{"compound": "Ti2VAu intermetallic", "space_group": "#131", "method": "r2SCAN+rVV10", "width of the hyperbolic range of photon energy [eV]": 0.00, "chroma C*": 8, "lightness L*": 82, "redness a*": 1, "yellowness b*": 8, "least plasma energy over polarisations [eV]": 1.78}
{"compound": "hafnium tungsten silicide HfWSi", "space_group": "#62", "method": "r²SCAN", "width of the hyperbolic range of photon energy [eV]": 0.00, "chroma C*": 0.00, "lightness L*": 76, "redness a*": 0.00, "yellowness b*": 0.00, "least plasma energy over polarisations [eV]": 2.82}
{"compound": "magnesium ruthenium phosphide MgRu6P4", "space_group": "#187", "method": "r2SCAN+rVV10", "width of the hyperbolic range of photon energy [eV]": 0.00, "chroma C*": 7, "lightness L*": 78, "redness a*": -1, "yellowness b*": 7, "share of sunlight that a flat surface absorbs [%]": 45}
{"compound": "yttrium rhenium boride Y3ReB7", "space_group": "#63", "method": "r2SCAN+rVV10", "width of the hyperbolic range of photon energy [eV]": 0.00, "chroma C*": 4, "lightness L*": 70, "redness a*": -1, "yellowness b*": 4, "least plasma energy over polarisations [eV]": 1.55}
{"compound": "Mg2PdIn2 intermetallic", "space_group": "#139", "method": "r2SCAN+rVV10", "width of the hyperbolic range of photon energy [eV]": 0.00, "chroma C*": 4, "lightness L*": 94, "redness a*": -1, "yellowness b*": 4, "least plasma energy over polarisations [eV]": 7.55}
{"compound": "CdSb8As", "space_group": "#160", "method": "r2SCAN+rVV10", "width of the hyperbolic range of photon energy [eV]": 0.00, "chroma C*": 1, "lightness L*": 90, "redness a*": 0.00, "yellowness b*": 1, "least plasma energy over polarisations [eV]": 2.38}
{"compound": "Tl2TiS2", "space_group": "P-3m1", "method": "r2SCAN+rVV10", "width of the hyperbolic range of photon energy [eV]": 0.00, "chroma C*": 6, "lightness L*": 73, "redness a*": 2, "yellowness b*": 5, "least plasma energy over polarisations [eV]": 3.15}
{"compound": "strontium tin phosphide SrSnP", "space_group": "#129", "method": "r2SCAN+rVV10", "width of the hyperbolic range of photon energy [eV]": 0.57, "chroma C*": 12, "lightness L*": 70, "redness a*": -3, "yellowness b*": 11, "least plasma energy over polarisations [eV]": 1.84}